Calculated properties

- 4H-SiC, vanadium incorporated on the silicon sublattice neighboring arsenic incorporated on the silicon sublattice, 4H polytype, charge 0, spin 1, on the hexagonal site of Si and the quasi-cubic site of Si, about Cs symmetry, nucleus: Si with 4 C at 1.85 to 1.90 Å, 3.02 Å from the atom with the most spin, mean of 2 alike: DD-PBE0 on HSE06 geometries (remark: the isotropic part lacks core polarization) isotropic HFCC of ²⁹Si -19.3 MHz, anisotropic ²⁹Si hyperfine constant b (A∥ = a + 2b) -0.95 MHz
- diamond cubic Si in Fd-3m, In on Si's site next to Pt on Si's site, charge 0, spin 1/2, about Cs symmetry, nucleus: Si with 3 Si at 2.32 to 2.34 Å and 1 In at 2.54 Å, 6.22 Å from the atom with the most spin: PBEsol on HSE06 geometries (remark: the isotropic part lacks core polarization) isotropic HFCC of ²⁹Si -16.9 MHz, anisotropic ²⁹Si hyperfine constant b (A∥ = a + 2b) -6.95 MHz